DFT results

rhombohedral Cd1 O6 Zn5 (space group R32) / OFR2 / atomic volume: 12.0 Å^3/atom